Computed values

r²SCAN+rVV10 gives InB3N3P [P3m1] (remark: doubtful: it includes the strain energy of another functional's geometry) a formation energy of 0.40 eV/atom.
MS2 gives a sheet of Bi3SbTe6 (+1.6% biaxial strain in its plane) an energy relative to the unstrained cell of 3.405 meV/atom and a mean in-plane stress, positive in tension of 1.095 N/m.